DFT results

## TeSeF (P$\bar{1}$)
rVV10 results
lattice constant a: 3.747 Å
lattice constant b: 6.056 Å
lattice constant c: 6.861 Å
density: 5.470 g/cm³
mean distance to the nearest neighbour: 2.454 Å
mean spacing of the layers: 5.163 Å

## BaCaZnTe3 (Cmcm)
HSE06 results
lattice constant a: 4.524 Å
lattice constant b: 15.07 Å
lattice constant c: 11.88 Å

## Zn$_{4}$Sc$_{5}$La, (101) film, around 10 Å in thickness, indices relative to the ordered structure's axes
PBEsol results
lattice constant a: 3.323 Å
lattice constant b: 18.51 Å
mean distance to the nearest neighbour: 2.858 Å
height between the outermost atoms: 8.835 Å

## Zr$_{4}$C$_{2}$PSe (P$\bar{6}$m2)
r2SCAN results
lattice constant a: 3.470 Å
lattice constant c: 12.40 Å
density: 6.407 g/cm³
mean distance to the nearest neighbour: 2.446 Å
mean distance from P to its 6 nearest neighbours: 2.674 Å

## Hg$_{8}$SeTe$_{7}$ (Pmm2)
r2SCAN results
lattice constant a: 4.623 Å
lattice constant b: 9.253 Å
lattice constant c: 13.02 Å

## NbWS3Se (Pm)
r²SCAN+D3(BJ) results
lattice constant a: 5.706 Å
lattice constant b: 3.290 Å
lattice constant c: 6.443 Å

## KCs$_{3}$Cl$_{4}$ (Cmmm)
r2SCAN results
lattice constant a: 9.709 Å
lattice constant b: 13.69 Å
lattice constant c: 4.827 Å

## TaLaBa$_{2}$O$_{6}$ (C2/m), rubidium atom occupying a barium lattice site (RbBa), 12.5% Rb-doped
r2SCAN results
lattice constant a: 10.56 Å
lattice constant b: 6.108 Å
lattice constant c: 6.170 Å
mean distance from the doped site to its 5 nearest neighbours: 2.975 Å
change in volume per atom: 0.456 %

## Sn$_{3}$Pb$_{5}$S$_{4}$Se$_{4}$ (Pmm2), arsenic atom occupying a sulfur lattice site (AsS) (site 3 of 4), 12.5% As-doped
r2SCAN results
remark: doubtful: the cell's symmetry or starting geometry may have kept it from a lower structure
lattice constant a: 6.011 Å
lattice constant b: 6.006 Å
lattice constant c: 12.16 Å
mean distance from the doped site to its 6 nearest neighbours: 2.957 Å
change in volume per atom: -1.279 %

## orthorhombic CaGe$_{2}$O$_{5}$, hydrogen atom occupying an oxygen lattice site (HO) (site 1 of 4), substituted fraction x = 1/20
r2SCAN results
lattice constant a: 7.240 Å
lattice constant b: 8.435 Å
lattice constant c: 5.751 Å
mean distance from the doped site to its 2 nearest neighbours: 1.901 Å
change in volume per atom: 0.572 %

## L10 PtNi (P4/mmm), tungsten atom occupying a platinum lattice site (WPt), substituted fraction x = 1/16
r2SCAN results
lattice constant a: 2.703 Å
lattice constant c: 3.577 Å
mean distance from the doped site to its 12 nearest neighbours: 2.608 Å
change in volume per atom: -0.403 %

## AuKO$_{2}$ (Cmcm)
HSE06 results
lattice constant a: 4.408 Å
lattice constant b: 11.99 Å
lattice constant c: 5.971 Å
density: 5.639 g/cm³
mean distance to the nearest neighbour: 2.164 Å
shortest distance between two atoms: 1.990 Å
measured: AuKO2 (Pmmm): density 7.06 g/cm³ (X-ray powder diffraction)